Calculated properties

MgZn4O5 (C2/m) by DFT-r2SCAN => shortest center-to-vertex distance in the Zn coordination polyhedron 2.124 angstrom, maximum distance from Zn to its first-shell neighbors 2.143 angstrom
ordered Mg₀.₂₅Zn₀.₇₅O (Cm, No. 8) by DFT-PBEsol => shortest center-to-vertex distance in the Zn coordination polyhedron 1.961 angstrom, maximum distance from Zn to its first-shell neighbors 1.990 angstrom
ordered Hg₀.₂Zn₀.₈S₀.₆Se₀.₄ (Cm, No. 8) by DFT-PBEsol => shortest center-to-vertex distance in the Zn coordination polyhedron 2.313 angstrom, maximum distance from Zn to its first-shell neighbors 2.441 angstrom
CdZn3O4 (Cm) by DFT-PBEsol => shortest center-to-vertex distance in the Zn coordination polyhedron 1.945 angstrom, maximum distance from Zn to its first-shell neighbors 2.022 angstrom
ordered Mg₀.₂₅Cd₀.₅Zn₀.₂₅O (Cm, No. 8) by DFT-PBEsol => shortest center-to-vertex distance in the Zn coordination polyhedron 1.949 angstrom, maximum distance from Zn to its first-shell neighbors 2.041 angstrom
CdZn3Se2Te2 (Pm) by DFT-r2SCAN => shortest center-to-vertex distance in the Zn coordination polyhedron 2.467 angstrom, maximum distance from Zn to its first-shell neighbors 2.662 angstrom
MgZn2O3 (Cc) by DFT-PBEsol => shortest center-to-vertex distance in the Zn coordination polyhedron 1.971 angstrom, maximum distance from Zn to its first-shell neighbors 1.993 angstrom